Calculated properties

compound; symmetry; case; theory; remark; result
HfLi2Br6; P-31m, trigonal; neutral Li vacancy, vs. pure elements, 27 atoms/cell; optB88-vdW; doubtful: it includes the strain energy of another functional's geometry; defect formation enthalpy ΔHf 4.12 eV
BaTiSe3; P3m1; As substituting for Se (9-fold site), 11.1% As; r2SCAN meta-GGA; -; "unit-cell parameter a 4.572 Å; unit-cell edge length c 7.522 Å; ⟨dNN⟩ (dopant site, 9-fold coordination) 3.054 Å; volume change per atom -0.079 %"
hexagonal triuranium octoxide; -; substitutional Hf on the U site, dopant: Hf, 16.7%; r2SCAN meta-GGA; -; "total spin moment ms of the cell 2 Bohr magnetons; largest atomic spin magnetic moment 0.844 Bohr magnetons"
IrTi3; Immm, orthorhombic; neutral antisite Ti on the Ir sublattice, 36-atom supercell, Ti-rich conditions; HSE06 hybrid DFT; doubtful: it includes the strain energy of another functional's geometry; defect formation enthalpy ΔHf 0.48 eV
CoRhNb2; P4/mmm, tetragonal; -; r²SCAN-L; doubtful: it includes the strain energy of another functional's geometry; E_f -0.20 eV per atom
In4Pt16CeLa3; P-43m, cubic; -; r²SCAN+rVV10; -; mean atomic volume 18.6 A^3/atom
Au2TaNbZr; Cmcm, orthorhombic; -; HSE06 hybrid DFT; -; mean atomic volume 18.4 A^3/atom
Mn4N3; I4/mmm; Cu substituting for Mn (5-fold site), 1 in 20; GGA-PBEsol; -; "density of states N(E) averaged over approximately EF ± 0.4 eV 0.640 states/eV per atom; spin polarization near EF -11.95 %; total spin moment ms of the cell 0.594 Bohr magnetons; largest atomic spin magnetic moment 2.461 Bohr magnetons"
NdO2 (neodymium dioxide); C2/m, monoclinic; (010) face, 4.0 Å thick film; HISS; -; computed Eg 4.97 eV
PbCGe2Si6; Cm, monoclinic; -; PET-MAD-S 1.6 (machine-learned potential); -; "transverse wave speed cT in a polycrystalline solid 3.395 km/s; Debye temperature (elastic) 415.1 K"
La6C2N (010); C2/m, monoclinic; 3.6 Å thick film; vdW-DF-C09; -; work function φ 1.08 eV
NiVP; P-62m, hexagonal; -; HSE06 hybrid DFT; -; density of states N(E) averaged over approximately EF ± 0.4 eV 0.466 states/eV per atom
MnBr2; P63mc; -; rev-vdW-DF2; -; mean atomic volume 26.5 A^3/atom
LiAgCl2; I-42d; -; r2SCAN meta-GGA; -; "unit-cell parameter a 5.793 Å; unit-cell edge length c 11.07 Å"
Sn4CdSe5; I4/m, tetragonal; -; HSE06 hybrid DFT; -; computed Eg 0.35 eV
Ga2Ni4Y2Sr; C2/m, monoclinic; neutral Ni vacancy (9-fold site), vs. pure elements, 27 atoms/cell; r²SCAN+rVV10; -; defect formation enthalpy ΔHf 1.39 eV